Simulation summary

Crystal & System & Functional & Remark & Excess energy per surface area (mean of both faces, relative to the crystal and free O2 at 0 K) [J/m²] & Energy relative to the bulk monoclinic (P21/c) phase and free O2 at 0 K [meV per cation] \\
\hline
free-standing (101) slab of polar orthorhombic (Pca21) Hf0.5Zr0.5O2 with 8 cation layers & polar axis c, Hf and Zr in alternate planes, with 1 × (O added as a peroxide) on each face per 37 Å² cell & LDA on r2SCAN+rVV10 geometries & not checked against measurements; includes the effect of the field from its faces' net charge; it may have no barrier to the lower form; only metastable & 1.702 & 531.9 \\